First-principles data

With GGA-PBEsol, we obtain for Al2 La6 N1 O1 [Fm3̄m] (remark: doubtful) a D(E) averaged from about 0.2 eV below to about 0.2 eV above E_F of 0.556 states/eV per atom.
Calculations on Ga2 Ir3 Zr2 [R3̄m] with GGA-PBEsol yield a D(E) averaged from about 0.2 eV below to about 0.2 eV above E_F of 0.293 states/eV per atom.
Calculations on Ag1 Cu1 [P6₃/mmc] (on the lattice of SnCu) with optB88-vdW yield a D(E) averaged from about 0.2 eV below to about 0.2 eV above E_F of 0.302 states/eV per atom and a mean Fermi velocity ⟨v_F⟩ of 8.424 10⁵ m/s.
With AM05, we obtain for Pd1 Sn1 Zr1 [P6₃mc] a D(E) averaged from about 0.2 eV below to about 0.2 eV above E_F of 0.287 states/eV per atom.
With r²SCAN-L, we obtain for D022 VAl3 [I4/mmm] (+1% biaxial strain in the (110) plane) a D(E) averaged from about 0.2 eV below to about 0.2 eV above E_F of 0.235 states/eV per atom, a mean Fermi velocity ⟨v_F⟩ of 1.983 10⁵ m/s, an E_strain of 2.654 meV per atom and an average in-plane stress (tensile positive) of 3.279 GPa.
Calculations on Al4 Sr1 Y1 [F4̄3m] (+1% biaxial strain in the (110) plane) with HSE06 hybrid DFT yield a D(E) averaged from about 0.2 eV below to about 0.2 eV above E_F of 0.464 states/eV per atom, an E_strain of 1.967 meV per atom and an average in-plane stress (tensile positive) of 1.439 GPa.
Calculations on Al1 La1 Li1 Zn2 [Imm2] (on the lattice of LaPdZn2Al) with GGA-PBEsol yield a D(E) averaged from about 0.2 eV below to about 0.2 eV above E_F of 0.881 states/eV per atom, a direction-averaged ω_p of 4.602 eV and a ρ_0λ averaged over transport directions of 10.30 10⁻¹⁶ Ω m².
With r2SCAN meta-GGA, we obtain for Ga1 Ir3 Lu2 [R3̄m] a D(E) averaged from about 0.2 eV below to about 0.2 eV above E_F of 0.532 states/eV per atom, a direction-averaged ω_p of 4.151 eV, an ab-plane unscreened plasma frequency of 3.312 eV, a free-carrier plasma energy in the c direction of 5.454 eV, a ρ_0λ averaged over transport directions of 14.17 10⁻¹⁶ Ω m² and an in-plane ρλ product of 19.51 10⁻¹⁶ Ω m².
With GGA-PBEsol, we obtain for As1 Ca1 Ni2 Si1 [I4mm] a D(E) averaged from about 0.2 eV below to about 0.2 eV above E_F of 0.632 states/eV per atom, a G_VRH of 55.47 GPa, a Hill-averaged Young's modulus of 142.7 GPa, a stiffness matrix element C11 of 201.1 GPa, a stiffness matrix element C12 of 47.35 GPa and a stiffness matrix element C13 of 80.50 GPa.
With HSE06 hybrid DFT, we obtain for N4 Ru3 W1 [P3m1] (on the lattice of WMo3N4) a D(E) averaged from about 0.2 eV below to about 0.2 eV above E_F of 0.288 states/eV per atom.
Calculations on Mg1 S4 Sb1 Zn2 [I4̄2m] with vdW-DF3-opt1 yield a D(E) averaged from about 0.2 eV below to about 0.2 eV above E_F of 0.723 states/eV per atom.
Calculations on Al7 Cu1 [P4/mmm] with AM05 (remark: doubtful) yield a D(E) averaged from about 0.2 eV below to about 0.2 eV above E_F of 0.358 states/eV per atom.
Calculations on C2 Se1 Sn1 Ti4 [P6̄m2] with r2SCAN meta-GGA yield a D(E) averaged from about 0.2 eV below to about 0.2 eV above E_F of 0.432 states/eV per atom.
With r2SCAN meta-GGA, we obtain for Ba1 Ca2 La1 Pt1 [P4/mmm] (on the lattice of BaSrCa2Pt) a D(E) averaged from about 0.2 eV below to about 0.2 eV above E_F of 0.752 states/eV per atom, a direction-averaged ω_p of 2.642 eV, an ab-plane unscreened plasma frequency of 2.466 eV, a free-carrier plasma energy in the c direction of 2.962 eV, a ρ_0λ averaged over transport directions of 28.96 10⁻¹⁶ Ω m² and an in-plane ρλ product of 33.03 10⁻¹⁶ Ω m².
With SG4, we obtain for TiPS [P4/nmm] a D(E) averaged from about 0.2 eV below to about 0.2 eV above E_F of 0.492 states/eV per atom.
Calculations on tau-manganese aluminum (-1.6% biaxial strain in the (110) plane) with r2SCAN meta-GGA yield a D(E) averaged from about 0.2 eV below to about 0.2 eV above E_F of 0.499 states/eV per atom, a mean Fermi velocity ⟨v_F⟩ of 5.387 10⁵ m/s, a spin polarisation near the Fermi level of -44.74 %, a largest on-site spin moment of 2.819 μB, an E_strain of 4.341 meV per atom and an average in-plane stress (tensile positive) of -3.337 GPa. As measured, unstrained MnAl (τ, P4/mmm) has an ordered moment of 1.94 μB (for Mn).
With HSE06 hybrid DFT, we obtain for Ag1 Sr1 [Pm3̄m] a D(E) averaged from about 0.2 eV below to about 0.2 eV above E_F of 0.834 states/eV per atom and a mean Fermi velocity ⟨v_F⟩ of 5.983 10⁵ m/s.
With r²SCAN-L, we obtain for Hf1 Mo4 Zr1 [F4̄3m] (on the lattice of HfZrCo4) a D(E) averaged from about 0.2 eV below to about 0.2 eV above E_F of 0.552 states/eV per atom.
With r2SCAN meta-GGA, we obtain for As1 N3 Nb1 Ta3 [Cm] a D(E) averaged from about 0.2 eV below to about 0.2 eV above E_F of 0.057 states/eV per atom.
Calculations on Br2 Ca1 Sr1 [R3̄m] (-3% uniaxial strain along [1-100]) with optB86b-vdW yield a D(E) averaged from about 0.2 eV below to about 0.2 eV above E_F of 0.599 states/eV per atom and a mean Fermi velocity ⟨v_F⟩ of 3.320 10⁵ m/s.
With r²SCAN-L, we obtain for TaVMoRu [P4mm] (+1% biaxial strain in the (100) plane) a D(E) averaged from about 0.2 eV below to about 0.2 eV above E_F of 0.436 states/eV per atom, a mean Fermi velocity ⟨v_F⟩ of 3.574 10⁵ m/s, an E_strain of 4.272 meV per atom and an average in-plane stress (tensile positive) of 4.656 GPa.
With r2SCAN meta-GGA, we obtain for RbCd4P2Bi [R-3m] a D(E) averaged from about 0.2 eV below to about 0.2 eV above E_F of 0.092 states/eV per atom.
Calculations on NiSe2 [P-3m1] with rSCAN yield a D(E) averaged from about 0.2 eV below to about 0.2 eV above E_F of 0.436 states/eV per atom and a mean Fermi velocity ⟨v_F⟩ of 4.820 10⁵ m/s.
Calculations on S3 Se2 Te1 Ti3 [P3m1] with DFT-LDA yield a D(E) averaged from about 0.2 eV below to about 0.2 eV above E_F of 0.374 states/eV per atom.